{"compound": "(dimethylamino)silane on clean Cu(100)", "system": "adsorbed without dissociation, 0.99/nm²", "method": "r²SCAN+rVV10", "minimum Si-Cu distance between adsorbate Si and surface Cu [Å]": 2.42, "minimum N-Cu distance between adsorbate N and surface Cu [Å]": 2.09, "minimum H-Cu distance between adsorbate H and surface Cu [Å]": 1.60, "largest Si-H bond length change upon adsorption [Å]": 0.229, "largest Si-N bond length change upon adsorption [Å]": 0.105, "largest C-N bond length change upon adsorption [Å]": 0.023}